Simulation summary

Task: estimate the r²SCAN+rVV10 result for YBr2Cl (C2/m).
Answer: mean atomic volume 33.4 Å³ per atom

Task: estimate the r²SCAN+U result for Li4Ni3O3F4 (I4/mmm).
Answer: formation enthalpy -2.31 eV per atom